1. tetragonal zircon BiVO4 (I41/amd), Pt substituting for V, 1 in 6: HSE06 (remark: doubtful) calculated largest energy gap near the Fermi level 1.011 eV
2. Co$_5$Rh$_4$ (I4/mmm, #139): r2SCAN magnetic moment per atom 1.48 μB/atom
3. Ge$_2$TaTi$_2$ (P4/mbm, #127), Va$_{\mathrm{Ta}}^{×}$, pure-element reservoirs, 30-atom supercell: vdW-DF (remark: doubtful: it includes the strain energy of another functional's geometry) ΔE$_f$ 2.06 eV
4. BaSr2O (Fd-3m), K substituting for Sr, 1 in 16: r2SCAN (remark: doubtful: the cells may be in different spin or electronic states, so their differences needn't come from the stated change) ΔE$_{sub}$ 0.43 eV
5. tribarium silicate (I4/mcm, #140), Mn$_{\mathrm{Si}}$, 1 in every 4 substituted: PBEsol cell spin magnetic moment 3 μB, maximum local spin moment 2.164 μB
6. CdPb$_5$Se$_3$Te$_3$ (Pmm2, #25), Va$_{\mathrm{Te}}^{×}$ (site 3 of 3), simulation box of 24 atoms: HSE06 calculated largest energy gap near the Fermi level 0.345 eV, calculated HOMO-LUMO gap 0.000 eV
7. PtPd3Ag2 (P21/m), (100) surface, 7.9 Å film: HSE06 calculated electronic band gap 0.00 eV
8. Ca$_2$Rh(101) surface (I4/mcm, #140), film thickness 11.5 Å: r2SCAN E$_{vac}$ − E$_F$ 2.92 eV
9. RuCoCuAl (F-43m), (110) surface, 8.2 Å film: PBEsol γ$_{surf}$ 2.08 J m-2
10. Ag$_2$AuCu$_3$Zn$_8$ (Pm, #6): PET-OMat-S (machine-learned potential) polycrystalline shear modulus in the Voigt-Reuss-Hill approximation 24.88 GPa, VRH-averaged elastic modulus E 67.43 GPa, Γ-point frequency of the computational cell's topmost phonon branch 216.2 cm^-1, Poisson's ratio (Hill) 0.355, polycrystalline longitudinal sound velocity 3.586 km s⁻¹, transverse wave speed c$_T$ in a polycrystalline solid 1.698 km s⁻¹
11. Ca$_3$Pd$_4$Sr (P4/mmm, #123): optPBE-vdW DOS within ~0.4 eV of E$_F$ 0.375 states/eV per atom
12. C$_4$Ta$_3$Zr (I4/mmm, #139), Va$_{\mathrm{Ta}}^{×}$ (site 2 of 2), pure-element reservoirs, 32-atom supercell: r2SCAN+D3(BJ)-ATM+SOC (remark: doubtful: it includes the strain energy of another functional's geometry) ΔE$_f$ 4.79 eV